{"formula": "Co2Pt2NiAl", "sg": "P4mm", "xc": "PET-OMat-S (machine-learned potential)", "formation energy [eV atom⁻¹]": -0.25}
{"formula": "monoclinic Mg3SnSSe3", "sg": "Cm", "xc": "WC", "formation energy [eV atom⁻¹]": -1.14}
{"formula": "tetragonal Ti4MoCo3", "sg": "P4/mmm", "xc": "HSE06 hybrid DFT", "remark": "doubtful: it includes the strain energy of another functional's geometry", "formation energy [eV atom⁻¹]": -0.09}
{"formula": "CuAg3Zn2Si2Te8", "sg": "C2", "xc": "SevenNet-l3i5 (machine-learned potential)", "formation energy [eV atom⁻¹]": -0.19}